Simulation summary

* an O vacancy near the interface of monoclinic HfO2(001) on amorphous SiO2, 0.2 Å into the monoclinic HfO2 from interface 1, at a site bonded to 2 Hf + 1 Si: HISS (remark: one site in one model; the same calculation in HSE06 missed its lab check) (0/-1) charge transition level above the VBM of monoclinic HfO₂ 6.02 eV, (-1/-2) charge transition level above the VBM of monoclinic HfO₂ 6.29 eV